First-principles data

1. NbRh in Amm2: DFT-r2SCAN mean net atomic charge of Nb from Bader analysis 1.09 e, mean net atomic charge of Rh from Bader analysis -1.09 e
2. CsRh5S8 in C2/m: DFT-r2SCAN hole effective mass m$_{h}$* at 14° from [100] 0.87 mₑ, hole eff. mass (b direction) 4.8 mₑ, hole effective mass at 14° from the normal to the ab plane 6.8 mₑ
3. AgIBr in P$\bar{1}$: r2SCAN+rVV10 calculated lowest direct energy gap with spin–orbit effects 1.09 eV
4. Cs$_{3}$SnSb$_{3}$ in Cm: r2SCAN+rVV10 Fermi-level density of states 0.022 per eV per atom
5. ordered Na$_{0.5}$Li$_{0.5}$F in R$\bar{3}$m: DFT-r2SCAN volume 10.0 Å3/atom
6. LaAcSn$_{6}$ in P4/mmm: DFT-r2SCAN unscreened Drude ħω_p 6.81 eV, lowest plasmon energy 13.61 eV, localized surface plasmon resonance quality factor −ε$_{1}$/ε$_{2}$ at 633 nm 0.86, absorptance averaged over the solar spectrum in the opaque limit 24 %, daylight transmittance of a 10 nm film 21 %, width of the photon-energy range with hyperbolic dispersion 0.00 eV
7. Zr$_{3}$NbRu$_{2}$ in P4/mmm: DFT-r2SCAN interband part of Im ε(ω) at a photon energy of 3 eV 19, interband part of Im ε(ω) at a photon energy of 5 eV 14
8. KMnF$_{3}$ in Imma: r2SCAN+U CBM effective mass 0.53 mₑ